Si2Cl6(ads) → SiCl2SiCl3(ads) + Cl(ads) on tetragonal MoSi2(112) (Si termination, Si precoverage 16.9 nm⁻²) (1.24 nm² cell) was studied in rev-vdW-DF2 (remark: the layer has a lower arrangement that the search missed; the surface itself rearranges; counts from the reactant's rearranged layer; DFT didn't follow the whole path), where its Cl-Si distance in the transition state (breaking bond) equals 2.14 Å, its magnitude of the transition state's imaginary frequency (rigid slab) equals 31 cm-1, its net Bader charge on the adsorbate in the transition state equals -0.39 e and its zero-point correction to the forward barrier equals -0.02 eV.